Computed values

## a-SiO2 with an OH site density of 4.1 sites/nm², (ethylcyclopentadienyl)(pyrrolyl)ruthenium adsorbed on a full inhibitor layer of acetic acid (bound by AcOH + OH* → C2H3O2* + H2O; 3.4 per nm²), less one molecule per cell,, 1.45 nm² cell
optB88-vdW//r2SCAN+rVV10 results
remark: not checked against measurements; one patch of a glass that a learned potential made; the slab has a lower form
molecular adsorption energy (negative if bound): -1.31 eV

## a-TiO2 with an OH site density of 4.1 sites/nm², (cyclopentadienyl)tris(dimethylamido)hafnium adsorbed, 1.46 nm² cell
rev-vdW-DF2//r2SCAN+rVV10 results
remark: not checked against measurements; one patch of a glass that a learned potential made; the adsorbed molecule has a nearly broken bond
molecular adsorption energy (negative if bound): -1.44 eV

## amorphous MoO3 with 4.1 OH/nm² (model of the native oxide on Mo), MoO2Cl2 adsorbed on a full inhibitor layer of (dimethylamino)trimethylsilane (bound by SiMe3(NMe2) + H* → SiC3H9* + C2H7N; 2.7 per nm²), less one molecule per cell,, 1.46 nm² cell
optB88-vdW//r2SCAN+rVV10 results
remark: not checked against measurements; one patch of a glass that a learned potential made
molecular adsorption energy (negative if bound): -1.04 eV

## bare Mo(110), Mo(CO)6 adsorbed on a full inhibitor layer of isopropanol (bound by iPrOH → C3H7O* + ½ H2; 3.9 per nm²), 1.54 nm² cell
rev-vdW-DF2//r2SCAN+rVV10 results
remark: not checked against measurements
molecular adsorption energy (negative if bound): -0.25 eV

## a-Al2O3 with an OH site density of 7.2 sites/nm², tetrakis(tert-butoxo)hafnium adsorbed, 2.22 nm² cell
HSE06-D3(BJ)//r2SCAN+rVV10 results
remark: not checked against measurements; includes a surface proton's move; one patch of a glass that a learned potential made; the slab has a lower form
molecular adsorption energy (negative if bound): -2.15 eV

## wurtzite CoO(0001) with 5.7 bridging OH per nm² (a model of cobalt's native oxide), 3-hexyne adsorbed, 1.40 nm² cell
rev-vdW-DF2//r2SCAN+rVV10 results
remark: not checked against measurements; this method nearly closes the oxide's gap
molecular adsorption energy (negative if bound): -0.54 eV

## beta-Si3N4 (0001) with 6.0 OH and 6.0 NH groups per nm², (1-ethyl-1,4-cyclohexadiene)(ethylbenzene)ruthenium adsorbed, 1.50 nm² cell
HSE06-D3(BJ)//r2SCAN+rVV10 results
remark: not checked against measurements; the slab has a lower form
molecular adsorption energy (negative if bound): -0.96 eV

## clean TiN (100) facet, H2 adsorbed on a full inhibitor layer of pyridine (bound by pyridine → C5H4N* + ½ H2; 4.5 per nm²), 1.78 nm² cell
rev-vdW-DF2//r2SCAN+rVV10 results
remark: r2SCAN+rVV10 missed its lab check on layers' densities and losses
molecular adsorption energy (negative if bound): -0.12 eV